Calculated properties

## AgScSe2 (space group Pnma)
r²SCAN+rVV10 results
magnetization M: 0.00 μ_B/atom

## RbIF6 (space group R-3)
DFT (PBE) results
magnetization M: 0.00 μ_B/atom

## KMnCrSe2 (space group I-4m2)
HSE06 hybrid DFT results
magnetization M: 0.00 μ_B/atom

## LiRh2NbO6 (space group C2/m)
r2SCAN meta-GGA results
magnetization M: 0.00 μ_B/atom

## RbAg2NbO4 (space group I-42m)
HSE06 hybrid DFT results
magnetization M: 0.00 μ_B/atom

## Y3CuGeS7 (space group P63)
r²SCANh results
magnetization M: 0.00 μ_B/atom

## CsBaGaBi2 (space group Ima2)
r²SCAN+rVV10 results
magnetization M: 0.00 μ_B/atom

## CrTi2O5 (space group C2/c)
r2SCAN meta-GGA results
magnetization M: 0.25 μ_B/atom

## VFeAs2 (space group Pmc21)
r2SCAN meta-GGA results
magnetization M: 0.00 μ_B/atom

## Li2CeAs2 (space group P-3m1)
DFT (PBE) results
magnetization M: 0.00 μ_B/atom

## cesium lithium tungstate (CsLiWO4) (space group I-4)
DFT (PBE) results
magnetization M: 0.00 μ_B/atom

## CuHfNS (space group P4/nmm)
r2SCAN meta-GGA results
magnetization M: 0.00 μ_B/atom